formula, system, functional, remark, result
wurtzite AlN with Mg on 12.5% of the cation sites and Si on 12.5% of the cation sites, "stress-free, one quasi-random Al36Mg6Si6N48 cell, lowest unconstrained path found for polarization reversal in 48 formula units", HSE06 on r2SCAN+rVV10 geometries, -, calculated E_gap (at the transition state) 4.20 eV
wurtzite AlN doped with 16.7% La on the cation sites, "fully relaxed, single Al40La8N48 SQS", HSE06 on r2SCAN+rVV10 geometries, this method missed its lab check, calculated E_gap (counting any defect levels) 3.62 eV
monoclinic HfO2 (P21/c), "-3% biaxial strain relative to the polar phase's (101) plane, lowest-energy orientation for this phase", PBEsol, not checked against measurements; the monoclinic phase is strongly distorted, calculated E_gap 4.42 eV
wurtzite Al0.75Sc0.25N doped with 12.5% La on the cation sites, "fully relaxed, single Al30Sc12La6N48 SQS", HSE06, this method missed its lab check, calculated E_gap (counting any defect levels) 3.57 eV